Task: estimate the r2SCAN+rVV10 result for the calcium bismuth telluride CaBi2Te4 [R-3m, rhombohedral].
Answer: E_hull 23 meV per atom, E_coh per atom 3.19 eV per atom, mass per unit volume 6.67 g/cm3 and ΔHf (incl. SOC) -0.655 eV per atom

Q: What does r2SCAN+rVV10 shifted to the HSE06 gap give for SiAsSe [Pnna, orthorhombic]?
A: The long-wavelength refractive index is 2.81, the optical dielectric constant is 7.87, the RI at 589 nm is 3.05, the optical anisotropy Δn in the long-wavelength limit is 0.212, the optical anisotropy Δn (589 nm) is 0.285 and the νd is 8.7.